Simulation summary

According to WC, Pt₃PdSi₄ in No. 6 has a DOS within ~0.4 eV of E_F of 0.253 states/eV per atom.

At the DFT-PBEsol level, Ca₂N in No. 166 shows a DOS within ~0.4 eV of E_F of 0.307 states/eV per atom.

At the DFT-r2SCAN level, an O substitutional on N (next to 6 Hf) in ordered Hf₀.₆Zr₀.₄N in No. 12 (1-in-15 replacement) shows a DOS within ~0.4 eV of E_F of 0.310 states/eV per atom.

At the DFT-PBE level, ZrTaC₂ in No. 123 (remark: doubtful) shows a DOS within ~0.4 eV of E_F of 0.284 states/eV per atom.

According to DFT-PBE, a Ga substitutional in bct In (6.25% Ga substitution) has a DOS within ~0.4 eV of E_F of 0.442 states/eV per atom.

At the DFT (LDA) level, Zr₂VN₃ in No. 164 (remark: doubtful) shows a DOS within ~0.4 eV of E_F of 0.532 states/eV per atom.

At the DFT-r2SCAN level, Hf₃MoN₂ in No. 5 shows a DOS within ~0.4 eV of E_F of 0.479 states/eV per atom.

At the DFT-PBE level, the neutral B interstitial in ordered W₀.₇₅Mo₀.₂₅N in No. 156 (simulation box of 32 atoms) shows a DOS within ~0.4 eV of E_F of 0.580 states/eV per atom.

At the DFT-r2SCAN level, the neutral N interstitial in Nb₄C₃ in No. 166 (simulation box of 28 atoms) shows a DOS within ~0.4 eV of E_F of 0.317 states/eV per atom.

At the DFT-r2SCAN level, Si₅C₃SnGe in No. 8 shows a DOS within ~0.4 eV of E_F of 0.129 states/eV per atom.

According to DFT-PBEsol, a Co substitutional on Cu in BaYCu₂O₅ in No. 123 (1-in-8 replacement) has a DOS within ~0.4 eV of E_F of 0.451 states/eV per atom and a maximum spin magnetic moment on a single atom of 1.194 Bohr magnetons.

According to DFT-r2SCAN, TaNbCr4 in F-43m has a DOS within ~0.4 eV of E_F of 0.980 states/eV per atom.

According to PBE+D3(BJ), a Cd substitutional on In (site 3 of 5) in La₃In₈Pb in No. 47 (12.5% Cd substitution) (remark: doubtful) has a DOS within ~0.4 eV of E_F of 0.482 states/eV per atom.

At the DFT-r2SCAN level, Fe₃Pt₄Ni₅ in No. 47 shows a DOS within ~0.4 eV of E_F of 0.648 states/eV per atom, an electron spin polarization in an energy window around E_F of -57.95 % and a maximum spin magnetic moment on a single atom of 3.362 Bohr magnetons.

According to DFT-PBE, Ba₂ZrNbO₆ in No. 123 has a DOS within ~0.4 eV of E_F of 0.211 states/eV per atom.

At the rSCAN level, a Ga substitutional on B in AlB2-type HfB₂ (1-in-16 replacement) shows a DOS within ~0.4 eV of E_F of 0.100 states/eV per atom.